| Compound | Symmetry | System | Theory | Remark | Result |
|---|---|---|---|---|---|
| AlSb | - | La substitutional on Al, under the most favourable growth conditions for the dopant, Δμ_La = -2.54 eV and Δμ_Al = 0 eV relative to the elemental phases | r²SCAN+rVV10 with HSE06 band edges | not converged with the cell's size; the defect may not keep this charge in a larger cell; not checked against measurements | ΔE$_{f}$(q = +2) with the Fermi energy at the VBM 2.58 eV |
| ZrO$_{2}$, tetragonal, S.G. P42/nmc, cation sites 6.25% Ca and 6.25% W | - | fully relaxed, single Zr$_{28}$Ca$_{2}$W$_{2}$O$_{64}$ SQS | r²SCAN+rVV10 | - | Bader charge of Ca (average) 1.60 e; Bader charge of Zr (average) 2.69 e; Bader charge of W (average) 3.12 e; Bader charge of O (average) -1.33 e |
| gas-phase reaction AsF3 → AsF2 + F | - | - | PBE0-D3(BJ) | - | r(As-F), leaving ligand, reactant geometry 1.715 Å; summed Wiberg-Mayer bond order to the departing ligand 0.73; relaxed stretching force constant of the bond being broken 446 N/m; Q$_{Bader}$(L), L = leaving ligand, reactant geometry -0.69 e; D$_{e}$ to unrelaxed fragments 477 kJ mol⁻¹ |
| a-In-Ga-O (cation ratio In:Ga = 3:1) | - | O atom (bonded to 4 In; 3.18 Å from the defect) at interstitial H (charge +1; as a hydroxyl; nearest metals In at 2.5 Å, In at 2.6 Å, In at 2.8 Å, In at 2.9 Å and In at 2.9 Å) | LAK on r²SCAN geometries | such values missed their lab check; a learned potential made the glass | ¹⁷O quadrupolar coupling constant C_Q -2.36 MHz |
| a-In–Ga–Zn–O with cation ratio In:Ga:Zn = 2:1:1 | - | In atom (bonded to 6 O at 2.06 to 2.42 Å), pristine, quenched model 4 | LAK on r²SCAN geometries | such values missed their lab check, which had only other elements; a learned potential made the glass | C_Q(¹¹⁵In) -275 MHz |
| 4H-SiC | - | Al substitutional on Si complexed with the C vacancy, 4H polytype, charge -2, spin 1/2, on the hexagonal site of Si and the quasi-cubic site of C, about Cs symmetry, nucleus: C with 4 Si at 1.85 to 1.91 Å, 3.73 Å from the atom with the most spin, mean of 2 alike | DD-PBE0 on HSE06 geometries | - | ¹³C isotropic hyperfine parameter a$_{iso}$ 2.55 MHz; dipolar ¹³C hyperfine coupling constant T (A∥ = a$_{iso}$ + 2T) 1.05 MHz; spin density integrated over the atom's Voronoi cell 0.009 electrons |
| pair of neutral Be and S atoms in vacuum | - | collision: head-on, energy: CM frame, electronic state: lowest found | scalar-relativistic LDA | not checked against measurements | minimum internuclear distance at a collision energy of 1 eV 1.290 Å; minimum internuclear distance at a collision energy of 3 eV 1.238 Å; minimum internuclear distance at a collision energy of 10 eV 1.114 Å; minimum internuclear distance at a collision energy of 30 eV 0.912 Å; minimum internuclear distance at a collision energy of 100 eV 0.628 Å; minimum internuclear distance at a collision energy of 300 eV 0.4313 Å |
| a free-standing (011) film of 8 cation layers cut from polar orthorhombic (Pca21) HfO2 | - | polar axis c, with 3 HCl taken up on each face per 37 Å² cell | r²SCAN+rVV10 | not checked against measurements; it may have no barrier to the lower form; only metastable | mean cation–anion bond length in cation layer 1 (numbered from the positively polarized face) 2.199 Å; mean cation–anion bond length in cation layer 2 (numbered from the positively polarized face) 2.148 Å; mean cation–anion bond length in cation layer 3 (numbered from the positively polarized face) 2.121 Å; mean cation–anion bond length in cation layer 4 (numbered from the positively polarized face) 2.116 Å; mean cation–anion bond length in cation layer 5 (numbered from the positively polarized face) 2.117 Å; mean cation–anion bond length in cation layer 6 (numbered from the positively polarized face) 2.122 Å |
| gas-phase reaction HfI4 → HfI3 + I | - | - | r²SCAN-D4//PBE0-D3(BJ) | not checked against measurements | BDE at 298 K 349.9 kJ mol⁻¹ |
| gas-phase reaction InMe3(NCMe) → InMe3 + MeCN | - | NCMe: acetonitrile | a collision-limit estimate on CCSD(T)//PBE0-D3(BJ) | not checked against measurements | log10 of the upper limit to the high-pressure-limit rate constant (s⁻¹) at 200 °C 12.0; log10 of the upper limit to the high-pressure-limit rate constant (s⁻¹) at 300 °C 12.9 |
| tetragonal LuNiBC | #129 | cell and coordinates from the r²SCAN meta-GGA | r²SCAN + Boltzmann transport with a constant mean free path | not checked against measurements | three-axis average of the transverse orbital MR at a field-mean free path product of 100 T nm 0.58 %; three-axis average of the transverse orbital MR at a field-mean free path product of 1000 T nm 19 %; ordinary (orbital) longitudinal magnetoresistance averaged over three axes at a field–mean-free-path product of 100 T nm 0.16 %; ordinary (orbital) longitudinal magnetoresistance averaged over three axes at a field–mean-free-path product of 1000 T nm 3.4 % |
| V_O defect in the interface region of Al$_{2}$O$_{3}$ on GaN(0001) | - | 3.6 Å from the Ga-face GaN (0001) interface (interface 1) into the amorphous Al$_{2}$O$_{3}$, bonded to 3 Al | DFT-HSE06 | one site in one model; a metastable level; this method missed its lab check; includes rebonding | vertical trap level above E$_{V}$ of GaN, charge state 0 → +1 0.93 eV; E$_{rel}$ (q: 0 → +1, after the vertical transition) 1.66 eV; mass-weighted displacement ΔQ between charge states +1 and 0 10.3 amu^½ Å |
| the gas-phase dissociative ionization e⁻ + GeCl3(OSiMe3) → GeCl3⁺ + OSiMe3 + 2 e⁻ | - | - | PBE0-D3(BJ)//ωB97X-D3(BJ) | not checked against measurements | reaction threshold energy from thermochemistry at 0 K 12.76 eV |
| bare TiN(100) | - | surface Ti atom (bonded to 5 N, and to N of the adsorbate; 0.1 Å below the adsorbate-free surface's top heavy atom; one of 2 alike) beside intact adsorbed N2H4, coverage 0.86 per nm² | PBEsol ΔSCF on r²SCAN+rVV10 geometries | its lab check passed, but had no case like this; its calibration, in a metal, may not carry over; the hole is probably overscreened in this small cell | Ti 2p3/2 BE (vs. E$_{F}$, one-point calibration to experiment) 454.86 eV |
| a-In-Zn-O (cation ratio In:Zn = 1:2) | - | O atom (bonded to 4 Zn at 1.91 to 2.01 Å), pristine, quenched model 2 | DFT-r2SCAN | such values missed their lab check; a learned potential made the glass | ¹⁷O quadrupolar coupling constant C_Q 1.81 MHz; η$_{Q}$ 0.22 |
| amorphous InGaZnO4 (cooled at 270 K/ps) | - | O atom (bonded to 1 In, 1 Ga and 2 Zn; 1.99 Å from the defect) at an O vacancy (charge +2; the missing O was bonded to 1 In and 2 Ga; nearest metals Ga at 1.6 Å, Ga at 2.1 Å, In at 2.3 Å, In at 3.3 Å and Zn at 3.6 Å) | DFT-r2SCAN | such values missed their lab check; a learned potential made the glass; includes a lasting rearrangement of the glass | ¹⁷O quadrupolar coupling constant C_Q -3.04 MHz; η$_{Q}$ 0.48 |
| Ru(0001) slab with an ordered (2×2) overlayer of O adatoms in threefold hcp positions (¼ monolayer) | - | intact adsorbed thiophene, 0.99 nm⁻² coverage | r²SCAN on r²SCAN+rVV10 geometries | partly dissociated, with a bond stretched by over 18%; a bond of the surface opens | work function after adsorption 4.51 eV |
| a single Ru adatom on Mo(110) with Pb in a quarter of its top layer | - | - | transition-state theory on RPBE with r²SCAN+rVV10's prefactor | not checked against measurements; the adatom is metastable, as it's lower once it enters or rearranges the surface; the added element's arrangement is assumed | per-path rate constant for hopping in the lowest-barrier direction at 25 °C 1.1e-08 s⁻¹; per-path rate constant for hopping in the lowest-barrier direction at 100 °C 0.00012 s⁻¹; per-path rate constant for hopping in the lowest-barrier direction at 250 °C 4.6 s⁻¹; per-path rate constant for hopping in the lowest-barrier direction at 400 °C 1600 s⁻¹ |
| amorphous In-Zn oxide (In:Zn = 5:1) | - | Zn atom (bonded to 4 O at 1.93 to 2.07 Å), defect-free, quenched sample 2 | HSE06 on r²SCAN geometries | such values missed their lab check; a learned potential made the glass; the sign means little, as η is near 1 | zinc-67 quadrupolar coupling C_Q 19.6 MHz |
| unsupported 8-cation-layer (011) slab cleaved from ferroelectric o-Hf$_{0.5}$Zr$_{0.5}$O$_{2}$ (Pca21) | - | polar c axis, layer-by-layer Hf/Zr ordering, coverage of 3 H$_{2}$O on each face with 1 H⁺ relocated from the positive to the negative face, both per 37 Å² | r²SCAN+rVV10 | not checked against measurements | percent change in the distance between cation planes 1 and 2 with respect to the bulk (counting from the positively polarized surface) -7.2 %; percent change in the distance between cation planes 2 and 3 with respect to the bulk (counting from the positively polarized surface) 3.1 %; percent change in the distance between cation planes 3 and 4 with respect to the bulk (counting from the positively polarized surface) -1.1 %; percent change in the distance between cation planes 4 and 5 with respect to the bulk (counting from the positively polarized surface) 0.5 %; percent change in the distance between cation planes 5 and 6 with respect to the bulk (counting from the positively polarized surface) -0.3 %; percent change in the distance between cation planes 6 and 7 with respect to the bulk (counting from the positively polarized surface) 0.8 % |
| dissociative electron ionisation of an isolated WCl$_{3}$Br molecule into WCl$_{2}$Br⁺, atomic chlorine and 2 outgoing electrons | - | - | ωB97M-V//ωB97X-D3(BJ) | not checked against measurements; a ground state's spin is unsure | reaction threshold energy from thermochemistry at 0 K 12.04 eV |
| Rh(cyclo-CCHCHCHCH)(CO)$_{2}$* → Rh(CO)$_{2}$* + cyclo-CCHCHCHCH* on Rh(111) | - | - | harmonic transition-state theory on RPBE//rev-vdW-DF2 | a ligand is bound by another atom than usual; the saddle has no imaginary mode on a rigid slab | decadic logarithm of the forward rate coefficient in s⁻¹ at 200 °C 5.3; decadic logarithm of the forward rate coefficient in s⁻¹ at 300 °C 6.5; decadic logarithm of the forward rate coefficient in s⁻¹ at 400 °C 7.5 |
| clean (0001) facet of α-phase Al$_{2}$O$_{3}$ | - | ordered monolayer of the amine C8H19N (R-NH2 → RNH2*, R = octyl), 3.41 × 10¹⁴ molecules/cm², 2 per cell | rev-vdW-DF2 | not checked against measurements | reaction energy per molecule relative to the uncoated surface and gas-phase molecules (negative = favorable) -2.26 eV; area-normalised energy of reaction between the uncoated substrate and the vapour (negative when exothermic) -7.7 eV/nm² |
| one Rh atom on free-standing pristine monolayer 1T-SnS2 | - | - | r²SCAN+rVV10 | not checked against measurements | permeation barrier across the sheet, referenced to the landing site 2.00 eV |